We ran r2SCAN+rVV10 on a Si atom (bonded to 3 Cl and Si, and to O of the surface) of intact adsorbed Si2Cl6 on non-crystalline Al₂O₃ carrying 7.2 OH per nm² of surface (θ = 0.90 nm⁻²) (remark: one small patch, and a learned potential made the glass; the surface is metastable, as it has a lower form; a bond of the surface opens) and found that its shortest bond length Si-Cl is 2.06 Å, its longest bond length Si-Cl is 2.23 Å, its bond length Si-Si is 2.37 Å, its bond length Si-O (to the surface) is 1.74 Å and its height above the adsorbate-free surface's top heavy atom is 0.9 Å.

We ran r2SCAN+rVV10 on a Si atom (in Cl2Si; bonded to 2 Cl, and to O of the surface) of the adsorbed product of the step O-Si(nPr)Cl2* + H → O-SiCl2* + C3H8 (earlier: Si(nPr)Cl3 binds at O-H and loses Cl as HCl) on α-cristobalite SiO2(101) with 4.9 single silanols per nm² (coverage 0.61 per nm²) (remark: the product may have lower forms) and found that its shortest bond length Si-Cl is 2.05 Å, its longest bond length Si-Cl is 2.06 Å, its bond length Si-O (to the surface) is 1.62 Å and its height above the adsorbate-free surface's top heavy atom is 1.3 Å.

When a Si atom (bonded to 3 Cl and Si) of intact adsorbed Si2Cl6 on bare (001) surface of C54-TiSi₂ (θ = 0.64 nm⁻²) is calculated with r2SCAN+rVV10 (remark: the thin slab distorts; the surface is metastable, as it has a lower form; partly dissociated, with a bond stretched by over 18%; at best metastable, as a reacted form is lower; a bond of the surface opens), the shortest bond length Si-Cl is 2.05 Å, the longest bond length Si-Cl is 2.17 Å, the bond length Si-Si is 2.44 Å and the height above the adsorbate-free surface's top heavy atom is 3.3 Å.

When a Si atom (in Cl3Si; bonded to 3 Cl, and to Ti of the surface) of reacted SiCl4 (split into Cl3Si (on Ti) and Cl (on Ti)) on bare TiN(100) (coverage 0.86 per nm²) is calculated with r2SCAN+rVV10 (remark: other products may be lower), the shortest bond length Si-Cl is 2.06 Å, the longest bond length Si-Cl is 2.22 Å, the bond length Si-Ti (to the surface) is 2.63 Å and the height above the adsorbate-free surface's top heavy atom is 2.4 Å.

We ran r2SCAN+rVV10 on a Si atom (bonded to 2 Cl, and to 3 Rh of the surface) of intact adsorbed SiCl2 on adsorbate-free Rh (111) facet (θ = 1.01 nm⁻²) (remark: at best metastable, as a reacted form is lower) and found that its shortest bond length Si-Cl is 2.05 Å, its longest bond length Si-Cl is 2.18 Å, its shortest bond length Si-Rh (to the surface) is 2.26 Å, its longest bond length Si-Rh (to the surface) is 2.78 Å and its height above the adsorbate-free surface's top heavy atom is 1.8 Å.

When a Si atom (in Cl4H2NSi2; bonded to 3 Cl and Si) of the adsorbed product of the step N-Si(SiCl3)Cl2* + NH3 → N-Si(SiCl3)Cl(NH2)* + HCl (earlier: Si2Cl6 binds at N-H and loses Cl as HCl; SiCl3 = trichlorosilyl) on β-Si₃N₄(0001) (6.0 NH₂/nm², 6.0 NH/nm²) (θ = 0.67 nm⁻²) is calculated with r2SCAN+rVV10 (remark: the product may have lower forms), the shortest bond length Si-Cl is 2.05 Å, the longest bond length Si-Cl is 2.07 Å, the bond length Si-Si is 2.35 Å and the height above the adsorbate-free surface's top heavy atom is 3.0 Å.

We ran r2SCAN+rVV10 on a Si atom (in Cl3Si; bonded to 3 Cl, and to Al of the surface) of reacted SiCl4 (split into Cl3Si (on Al) and Cl (on Al)) on adsorbate-free Al (111) facet (θ = 0.91 nm⁻²) (remark: other products may be lower) and found that its shortest bond length Si-Cl is 2.06 Å, its longest bond length Si-Cl is 2.19 Å, its bond length Si-Al (to the surface) is 2.49 Å and its height above the adsorbate-free surface's top heavy atom is 2.6 Å.

When a Si atom (bonded to 3 Cl and Si, and to O of the surface) of intact adsorbed Si2Cl6 on clean a-InGaZnO₄ slab (θ = 0.86 nm⁻²) is calculated with r2SCAN+rVV10 (remark: one small patch, and a learned potential made the glass; at best metastable, as a reacted form is lower), the shortest bond length Si-Cl is 2.09 Å, the longest bond length Si-Cl is 2.19 Å, the bond length Si-Si is 2.48 Å, the bond length Si-O (to the surface) is 1.68 Å and the height above the adsorbate-free surface's top heavy atom is 1.3 Å.

When a Si atom (in Cl3Si; bonded to 3 Cl, and to O of the surface) of reacted SiCl4 (split into Cl3Si (on O and Zr) and Cl (on Zr)) on clean monoclinic ZrO₂(1̄11) slab (θ = 0.75 nm⁻²) is calculated with r2SCAN+rVV10 (remark: other products may be lower), the shortest bond length Si-Cl is 2.01 Å, the longest bond length Si-Cl is 2.08 Å, the bond length Si-O (to the surface) is 1.59 Å and the height above the adsorbate-free surface's top heavy atom is 1.6 Å.

When a Si atom (in Cl3Si; bonded to 3 Cl, and to O of the surface) of reacted SiCl4 (split into Cl3Si (on O) and Cl (with no bond to the surface)) on AlN(10-10), with one OH on each top Al and one H on each top N (coverage 1.08 per nm²) is calculated with r2SCAN+rVV10 (remark: the surface is metastable, as it has a lower form; other products may be lower), the shortest bond length Si-Cl is 2.02 Å, the longest bond length Si-Cl is 2.06 Å, the bond length Si-O (to the surface) is 1.59 Å and the height above the adsorbate-free surface's top heavy atom is 1.5 Å.

We ran r2SCAN+rVV10 on a Si atom (bonded to 4 Cl, and to Si of the surface) of intact adsorbed SiCl4 on bare Pnma-NiSi(010) (shortest cell edge along b) (θ = 0.89 nm⁻²) (remark: the thin slab distorts; the surface is metastable, as it has a lower form; at best metastable, as a reacted form is lower) and found that its shortest bond length Si-Cl is 2.05 Å, its longest bond length Si-Cl is 2.38 Å, its bond length Si-Si (to the surface) is 2.40 Å and its height above the adsorbate-free surface's top heavy atom is 2.1 Å.